DFT results

crystal; space group; case; theory; result
Cu3ZnN; Pm-3m; -; GGA-PBEsol; lowest optical phonon frequency at Γ (imaginary shown as negative) -31.63 1/cm
tetragonal Ag₂Ir₅; I4/mmm; -; GGA-PBEsol; lowest optical phonon frequency at Γ (imaginary shown as negative) 61.60 1/cm
monoclinic TiGe₃O₈; C2/m; -; r2SCAN meta-GGA; "lowest optical phonon frequency at Γ (imaginary shown as negative) 128.2 1/cm; mean phonon thermal conductivity κ_ph at a temperature of 300 K 22.78 W m-1 K-1; lattice thermal conductivity (κ_xx + κ_yy + κ_zz)/3 at room temperature with one isotope per element 23.37 W m-1 K-1"
MoRu2Ni2; I4mm; +4.5% shear strain between [001] and [110]; r2SCAN meta-GGA; lowest optical phonon frequency at Γ (imaginary shown as negative) 108.4 1/cm
rhombohedral Nb₂GaAl₃; R3̄m; on the lattice of Hf2GaAl3; PET-MAD-S 1.6 (machine-learned potential); lowest optical phonon frequency at Γ (imaginary shown as negative) 80.04 1/cm
ScZnAlO4; R3m; -; GGA-PBEsol; "lowest optical phonon frequency at Γ (imaginary shown as negative) 107.0 1/cm; direction-averaged optical dielectric constant 4.106; basal-plane (⊥ c) lattice thermal conductivity at room temperature 18.85 W m-1 K-1; lattice thermal conductivity (κ_xx + κ_yy + κ_zz)/3 at room temperature with one isotope per element 16.27 W m-1 K-1; static refractive index n(0) averaged over directions 2.026; birefringence Δn (n_e − n_o) -0.054"
Mg3BN3; P63/mmc; +0.5% biaxial strain in the (11-20) plane; GGA-PBEsol; lowest optical phonon frequency at Γ (imaginary shown as negative) 51.45 1/cm
Fe₂AlB₂ MAB phase; -; -; MACE-MPA-0 (machine-learned potential); lowest optical phonon frequency at Γ (imaginary shown as negative) 199.7 1/cm
MgCdHg4Te6; P3m1; -; GGA-PBEsol; lowest optical phonon frequency at Γ (imaginary shown as negative) 14.69 1/cm
rhombohedral Mg₂Zn₃Al; R3̄m; +1.6% biaxial strain in the (0001) plane, other dimensions held; PET-OMAD-S (machine-learned potential); lowest optical phonon frequency at Γ (imaginary shown as negative) 59.15 1/cm
tetragonal Ti₄TaRu₃Al₂; P4mm; -; GGA-PBEsol; lowest optical phonon frequency at Γ (imaginary shown as negative) 58.94 1/cm
V2MoCr; F-43m; -; HSE06 hybrid DFT; lowest optical phonon frequency at Γ (imaginary shown as negative) 253.1 1/cm
monoclinic LaBiO₄; C2/c; -; MACE-MPA-0+D3(BJ) (machine-learned potential); lowest optical phonon frequency at Γ (imaginary shown as negative) 89.56 1/cm
monoclinic SeOF₂; P2₁/m; -; rVV10; lowest optical phonon frequency at Γ (imaginary shown as negative) 58.23 1/cm
trigonal Rb₂AlF₆; P3̄m1; -; r2SCAN meta-GGA; lowest optical phonon frequency at Γ (imaginary shown as negative) 52.63 1/cm
triclinic BaCu₂TiS₃Se; P1; -; GGA-PBEsol; lowest optical phonon frequency at Γ (imaginary shown as negative) 44.18 1/cm